DFT results

Task: estimate the TM result for a neutral tellurium-site vacancy (V_Te) (site 3 of 7) in Nb3WSeTe7 (#8) (36-atom cell).
Answer: density of states within about 0.4 eV of the Fermi level 0.764 states/eV per atom

Q: What does DFT (r2SCAN) give for iron-site iridium (Ir_Fe) (3-fold site) in Fe2SnBiO6 (#146) (1 in 8) (remark: not the ground state)?
A: The density of states within about 0.4 eV of the Fermi level is 0.259 states/eV per atom, the spin polarisation near the Fermi level is -99.65 %, the net spin moment of the cell is 31 μB and the largest spin moment on one atom is 3.870 μB.

Task: estimate the r2SCAN+SOC result for CaIn6Sn (#123) (remark: doubtful).
Answer: density of states within about 0.4 eV of the Fermi level 0.411 states/eV per atom

Q: What does r2SCAN+SOC give for filled skutterudite LaRu4As12?
A: The density of states within about 0.4 eV of the Fermi level is 0.430 states/eV per atom.

Q: What does AM05 give for Hf3Zr2TiAg6 (#35)?
A: The density of states within about 0.4 eV of the Fermi level is 0.560 states/eV per atom.

Task: estimate the DFT-LDA result for a neutral sulfur-on-molybdenum antisite defect (S_Mo) in WTiMo2S8 (#44) (24-atom cell).
Answer: density of states within about 0.4 eV of the Fermi level 0.425 states/eV per atom

Q: What does DFT (r2SCAN) give for a neutral iridium-site vacancy (V_Ir) in IrCo (#141) (36-atom cell)?
A: The density of states within about 0.4 eV of the Fermi level is 1.100 states/eV per atom, the spin polarisation near the Fermi level is -24.17 % and the largest spin moment on one atom is 1.961 μB.

Q: What does TM give for neutral hydrogen at an interstitial site (H_i) in Ru5Si3 (#193) (32-atom cell)?
A: The density of states within about 0.4 eV of the Fermi level is 0.686 states/eV per atom.